| Compound | Space group | Case | Method | Remark | Result | expt. |
|---|---|---|---|---|---|---|
| silver copper chloride (Ag₃CuCl₈) | R3̄m, no. 166 | - | vdW-DF2 | - | average volume per atom 23.6 Å³ per atom | - |
| Au6InGe | I4/mmm | - | SevenNet-0 (machine-learned potential) | - | ΔHf -0.04 eV atom⁻¹ | - |
| Zr-Ga compound ZrGa₁₂ | Fm3̄m, no. 225 | - | SevenNet-0 (machine-learned potential) | - | c11 35.07 GPa; c12 58.69 GPa; c44 15.72 GPa | - |
| Ag-Cu-Al compound Ag₂Cu₃Al₅ | Cm, no. 8 | -0.8% biaxial strain in the (100) plane | DFT-PBEsol | - | density of states within about 0.2 eV of the Fermi energy 0.228 states/eV per atom; total energy per atom referenced to zero strain 1.238 meV per atom; mean in-plane stress σ∥ (positive = tensile) -1.699 GPa | - |
| Pt-Ni-Ag compound Pt₂NiAg₃ | C2/m, no. 12 | - | r2SCAN+rVV10 | - | average volume per atom 15.1 Å³ per atom | - |
| Pd-Ni compound PdNi₅ | P6̄2m, no. 189 | - | PBEsol+SOC | - | density of states within about 0.2 eV of the Fermi energy 1.968 states/eV per atom; maximum local spin moment 0.674 μ_B; maximum magnitude of the site-projected orbital moment 0.055 μ_B | - |
| TiSi3NbC5 | P3m1 | - | WC | - | density of states within about 0.2 eV of the Fermi energy 0.317 states/eV per atom | - |
| niobium tungsten selenide (NbWSe₅) | P2₁/m, no. 11 | +2.4% biaxial strain in the (100) plane | TM | - | calculated VBM–CBM gap 0.00 eV | - |
| Mg₂GeO₄ | C2/m, no. 12 | - | TPSS | - | calculated VBM–CBM gap 2.82 eV | Mg2GeO4 (spinel, Fd-3m): optical gap = 5.1 eV (film, spectroscopic ellipsometry) |
| CaYPd2Sn2 | P-3m1 | - | r2SCAN+D3(BJ) | - | ΔHf -0.90 eV atom⁻¹ | - |
| Ni-Mo-Ag-Cu compound Ni₂Mo₂AgCu₃ | P4mm, no. 99 | on the lattice of Ti2Mo2AgCu3 | DFT-r2SCAN | - | density of states within about 0.2 eV of the Fermi energy 0.949 states/eV per atom | - |
| TaVP2O10 | P4mm | - | DFT-PBEsol | - | calculated VBM–CBM gap 1.40 eV | - |
| Cr-Fe compound Cr₅Fe₃ | Cmmm, no. 65 | - | MACE-MPA-0 (machine-learned potential) | - | lowest optical phonon frequency at Γ (imaginary shown as negative) 136.8 cm^-1 | - |
| Ga₄AlAsP₄ | Imm2, no. 44 | +6.75% shear strain between [100] and [010] | DFT-HSE06 | - | average nearest-neighbor distance ⟨dNN⟩ 2.377 Å; minimum first-shell distance around Ga 2.371 Å; first-shell Ga bond distance (max.) 2.428 Å | - |
| Rb3K3Cd6AsP5 | P31m | - | PET-OMat-S (machine-learned potential) | - | average volume per atom 30.5 Å³ per atom | - |
| ordered Cd₀.₇₅Zn₀.₂₅S | C2/m, no. 12 | - | DFT-PBEsol | - | ΔHf -0.52 eV atom⁻¹ | - |
| C₆H₆Ga₂F₂O₄ | P1̄, no. 2 | - | r2SCAN+D4 | - | lowest optical phonon frequency at Γ (imaginary shown as negative) 65.70 cm^-1; mean electronic dielectric constant ε∞ 2.793; zero-frequency electronic refractive index (directional average) 1.671 | - |
| TiSe2 | P63mc | -3% biaxial strain in the (0001) plane | rev-vdW-DF2 | - | density of states within about 0.2 eV of the Fermi energy 0.356 states/eV per atom; total energy per atom referenced to zero strain 15.34 meV per atom; mean in-plane stress σ∥ (positive = tensile) -3.984 GPa | - |
| CdFeC2O6 | R-3 | spins ferromagnetic | DFT-PBEsol | - | maximum local spin moment 3.485 μ_B | - |
| La₂Te₂HF | P6̄m2, no. 187 | - | BLYP | - | bulk modulus B 57 GPa | - |
| HfTiAsB | P6₃mc, no. 186 | - | DFT-PBEsol | - | average volume per atom 15.1 Å³ per atom | - |
| rubidium lead telluride (Rb₂PbTe₂) | Ibam, no. 72 | - | DFT-PBEsol | - | calculated direct gap Eg,dir 1.530 eV | - |
| titanium vanadium indium germanide (TiV₃In₂Ge₂) | P3m1, no. 156 | - | DFT-r2SCAN | - | ΔHf 0.07 eV atom⁻¹ | - |
| Al₄BAs₅ | I4̄m2, no. 119 | - | GFN1-xTB (tight binding) | without LO-TO splitting | highest optical phonon frequency at Γ 539 cm^-1 | - |
| Ti-Fe-Cd compound TiFe₂Cd | P4/mmm, no. 123 | - | DFT-PBEsol | doubtful | bulk modulus B 131 GPa | - |
| strontium bismuth titanium oxide (SrBi₂TiO₆) | R3, no. 146 | at 6 GPa | DFT-HSE06 | - | calculated VBM–CBM gap 3.96 eV | - |
| Fe-Cu-Ni compound FeCuNi₅ | Imm2, no. 44 | - | EAM (force field) | - | lowest optical phonon frequency at Γ (imaginary shown as negative) 72.78 cm^-1 | - |
| GeBi₂Sb₂S₇ | P3m1, no. 156 | - | r2SCAN+rVV10 | - | ρ_calc 5.471 g cm⁻³; average nearest-neighbor distance ⟨dNN⟩ 2.713 Å; a-axis lattice constant 3.929 Å; unit cell dimension c 21.77 Å; d_avg (S site to first-shell neighbours) 2.792 Å | - |
| Zn₆S₂Te₃Se | P1, no. 1 | at 4 GPa | DFT-HSE06 | - | calculated VBM–CBM gap 2.42 eV | - |
| Sc-Au-Zn compound ScAu₆Zn | Cm, no. 8 | - | DFT-HSE06 | doubtful: it includes the strain energy of another functional's geometry | ΔHf -0.32 eV atom⁻¹ | - |
| Sc-Ta-Mn compound Sc₂TaMn₂ | Cmmm, no. 65 | - | r2SCAN+rVV10 | doubtful | average volume per atom 17.9 Å³ per atom | - |
| magnesium cadmium tin oxide (Mg₂CdSn₃O₆) | Cm, no. 8 | - | DFT-r2SCAN | - | directionally averaged hole effective mass (harmonic mean) 0.830 m_0 | - |